Calculated properties

## Ti3F6Br4Cl2 in C2/m
PBE+D3(BJ) results
ΔHf: -2.37 eV per atom

## Ta2NbCo3Ge2Si in Amm2
PBEsol results
ΔHf: -0.52 eV per atom

## orthorhombic Bi2InTl in Pmma, (100)-oriented surface, 9.7 Å film
revPBE results
remark: doubtful: it includes the strain energy of another functional's geometry
surface energy per unit area: 0.16 J/m^2

## orthorhombic Co3NiSi8 in Cmmm, neutral silicon interstitial, 24-atom cell, from the pure elements
PBEsol results
ΔEf: 3.17 eV